First-principles data

r2SCAN predicts that tetragonal cesium azide [I4/mcm] (species: Os Re, start: crystal) has an energy given off on taking up solid Os of 0 eV per Os atom, a mass that the first step takes up as Os of 0.0 %, an energy given off on taking up solid Re of 0.8 eV per Re atom and a mass that the first step takes up as Re of 30.4 %.